DFT results

1. FeTe₂O₅Br (P2₁/c): r2SCAN0 μ_spin(Fe) 4.05 μ_B; vs observed: ordered moment = 4.02 μB (single crystal, for Fe, amplitude of incommensurate modulated moment, combined 1.8 K and 5 K data, neutron diffraction)